DFT results

hydroxylated monoclinic HfO2(-111), with 2.3 terminal OH and 2.3 bridging OH per nm², Cl atom (in Cl2P; bonded to P) of reacted PCl3 (split into Cl2P (on Hf and O) and Cl (on Hf)), coverage 0.76 per nm² by HSE06 ΔSCF on r2SCAN+rVV10 geometries (remark: not checked against measurements; other products may be lower) → ΔBE(Cl 2p3/2) vs. Cl bonded to P in PCl3(g) -2.04 eV